crystal	symmetry	system	method	remark	defect formation enthalpy ΔHf [eV]
HfZrGa6	P4/mmm	neutral Ga vacancy (next to 8 Ga and 4 Hf), 32-atom cell, from the pure elements	r²SCAN	-	0.05
Ga4P3Sb	I-42m	neutral Ga-on-P antisite (site 2 of 2), 32-atom cell, from the pure elements	HSE	doubtful: it includes the strain energy of another functional's geometry	2.32
Ca2La4As3N2	I4/mmm	neutral La-on-Ca antisite, 33-atom cell, from the pure elements	HSE	doubtful: it includes the strain energy of another functional's geometry	-0.55
BaZn2Bi2	I4/mmm, no. 139	neutral Ba_i, 25-atom cell, from the pure elements	GGA-PBEsol	doubtful	2.03
YPtPdIn	P63mc, no. 186	neutral v_Pd, 32-atom cell, from the pure elements	PET-MAD-S 1.6 (machine-learned potential)	-	1.41
VMoMnFeAl	R3m	neutral Mn vacancy, 35-atom cell, from the pure elements	r2SCAN+rVV10	-	2.03
MnRhNiGa	F-43m, no. 216	neutral v_Mn, 32-atom cell, from the pure elements	r²SCAN	-	1.85
Ga4Al2P3As3	Pm, no. 6	neutral P_As (site 2 of 3), 24-atom cell, from the pure elements	LDA	doubtful: it includes the strain energy of another functional's geometry	-0.15